Simulation summary

crystal	symmetry	system	method	result
Ag₂RbPS₄	I-42m	in the unit cell of Na₂RbPS₄	DD-RSH-CAM	calculated Eg^dir 3.713 eV
intermetallic Ag₂PdPt₅	Amm2	-	PBEsol	compression modulus 224 GPa
IrRu3	Pmmm	-	OFR2	volume 13.6 A^3/atom
AuAs	Cmcm	-	BEEF-vdW	wavenumber of the lowest-lying optical phonon at the Brillouin zone centre (negative if imaginary) 52.64 cm^-1